Computed values

With r2SCAN+D4, we obtain for C2H8N2 in P21/c, monoclinic (at 1 gigapascals) (remark: doubtful) a hole mass (harmonic mean over directions) of 1.158 m_e. With WC, we obtain for Ca2 Hf1 O6 Ti1 in I4/m, tetragonal (remark: doubtful) a mean electron mass of 0.98 electron masses. Calculations on Cu1 Hf1 N1 S1 in R-3m, rhombohedral with r2SCAN yield a mean electron mass of 0.81 electron masses. Calculations on Cu3 Pt1 in P4/nmm, tetragonal ((001) biaxial strain, ε = +2.4%) with PBEsol (remark: doubtful) yield an energy relative to the unstrained cell of 3.758 meV/atom. Calculations on 1T-HfTe2 in P-3m1 (+1.5% shear strain between [1-100] and [11-20]) with rev-vdW-DF2 yield a density of states within about 0.2 eV of the Fermi level of 0.291 states/eV per atom, a mean Fermi velocity of 4.601 10⁵ m/s, an energy relative to the unstrained cell of 0.610 meV/atom and a shear stress of 0.456 GPa. Calculations on C2 Se1 Te1 Ti4 in P-6m2, hexagonal with r2SCAN yield a bulk modulus of 159 GPa. With r2SCAN, we obtain for C2 Ga2 Ti1 Zr3 in P3m1, trigonal (using the Zr3TiC2Sn2 cell parameters) a density of states within about 0.2 eV of the Fermi level of 0.319 states/eV per atom, a shear modulus (Hill average) of 82.92 GPa, a Young's modulus (Hill average) of 195.0 GPa, an elastic constant C11 of 241.1 GPa, an elastic constant C12 of 46.49 GPa and an elastic constant C13 of 37.88 GPa. Calculations on a free-standing 2D crystal of Re1 S3 Se1 W1 (uniaxial strain of +1% parallel to the shortest primitive vector) with PBEsol (remark: doubtful) yield a work function of 4.16 eV. Calculations on LaTaN2O in Fmmm (+3% uniaxial strain along [100]) with r2SCAN yield a longest distance from O to its first shell of neighbours of 2.092 Å and a mean transverse strain of -0.621 %. With r2SCAN, we obtain for Au5 Cu1 In2 in Pmm2, orthorhombic an energy of formation of -0.12 eV per atom. Calculations on Cd1 S2 Se3 Zn4 in Imm2, orthorhombic ((100) biaxial strain, ε = -1%) with PBEsol+D3(BJ) yield a hole mass (harmonic mean over directions) of 0.294 m_e, an energy relative to the unstrained cell of 1.540 meV/atom and a mean in-plane stress, positive in tension of -1.177 GPa. Calculations on Au1 Li2 S2 Se2 Ta1 in Fmm2, orthorhombic (using the Li2AgTaSe2S2 cell parameters) with r2SCAN+SOC yield a mean electron mass of 0.39 electron masses. Calculations on Hf2 S6 V1 in R-3, rhombohedral (at 2 gigapascals) with OFR2 yield a spin polarisation near the Fermi level of 92.72 % and a largest spin moment on one atom of 1.112 μB. Calculations on tetragonal YNbO4 (at 6 gigapascals) with PBEsol yield a calculated smallest direct gap of 4.032 eV. Experiment gives YNbO4 (C2/c) at ambient pressure an optical gap of 4.1 eV (absorbance spectrum). With PBEsol, we obtain for Cr1 Rh9 V2 in P4/mmm, tetragonal a calculated band gap of 0.00 eV. Calculations on Ga5 In1 P1 Sb5 in P3m1, trigonal with PET-OMat-S (machine-learned potential) yield a bulk modulus of 44 GPa. Calculations on Hf1 In4 Ti1 Zr4 in P4/m, tetragonal with PET-OMat-S (machine-learned potential) (remark: without LO-TO splitting) yield a top optical phonon of 229 cm⁻¹. Calculations on C14H16Cu2N8S4 in P-1 (at 1.5 GPa) with r2SCAN+rVV10 yield a calculated band gap of 0.76 eV. With r2SCAN-L, we obtain for H1 I2 Lu1 in P63/mmc, hexagonal (using the LaHI2 cell parameters) a calculated smallest direct gap of 2.940 eV. Calculations on Ba2 Co1 N1 Pt1 in P4/mmm, tetragonal (at 2 gigapascals) with HSE06 yield a density of states within about 0.4 eV of the Fermi level of 0.087 states/eV per atom and a largest spin moment on one atom of 1.729 μB. Calculations on La2WO6 in C2/m with r2SCAN yield a mean electron mass of 2.64 electron masses. With r2SCAN, we obtain for As1 Au1 Ca1 in P-6m2, hexagonal (-1.2% [1-100] uniaxial strain) a lattice constant a of 4.330 Å, a lattice constant c of 4.154 Å, a density of 7.606 g/cm³, a mean distance to the nearest neighbour of 2.750 Å, a shortest distance from Au to its first shell of neighbours of 2.511 Å and a longest distance from Au to its first shell of neighbours of 2.514 Å. With PET-OMat-S (machine-learned potential), we obtain for Mn1 Pt2 Sn1 in Fm-3m, cubic (remark: without LO-TO splitting) a top optical phonon of 166 cm⁻¹. Calculations on MgO in Pm-3m (at 16 GPa) with r2SCAN yield a hole mass (harmonic mean over directions) of 1.056 m_e. Calculations on BaIn2 in P6/mmm with PBEsol yield a density of states within about 0.2 eV of the Fermi level of 0.688 states/eV per atom, a mean Fermi velocity of 5.627 10⁵ m/s, a shear modulus (Hill average) of 18.95 GPa, a Young's modulus (Hill average) of 46.72 GPa, an elastic constant C11 of 78.31 GPa and an elastic constant C12 of 19.96 GPa. Calculations on C10H4Bi2S2 in P21/c, monoclinic with r2SCAN+D3(BJ)+SOC yield a density of states within about 0.4 eV of the Fermi level of 0.091 states/eV per atom. Calculations on In1 S3 Sc3 Se3 in R3, rhombohedral with HSE06 yield a calculated band gap of 1.99 eV. With PET-OMat-S (machine-learned potential), we obtain for Ga12 W1 in Im-3, cubic a bulk modulus of 51 GPa. Calculations on Cd3 S1 Te2 in Imm2, orthorhombic (-3% biaxial (001) strain at constant perpendicular cell length) with SOGGA yield a mean electron mass of 0.08 electron masses. With PBEsol, we obtain for C1 Si5 in C222, orthorhombic ((010) biaxial strain, ε = +1.5%) an energy relative to the unstrained cell of 4.569 meV/atom and a mean in-plane stress, positive in tension of 2.947 GPa. With HSE06, we obtain for Cd1 Pb1 S2 in P4/mmm, tetragonal a calculated band gap of 0.00 eV. Calculations on TaOBr2I in C2/m with MACE-MPA-0+D3(BJ) (machine-learned potential) yield a volume of 27.6 Å³ per atom.